First-principles data

crystal, symmetry, method, calculated electronic band gap [eV]
Cs3TcO4, I-42m, r2SCAN0, 3.1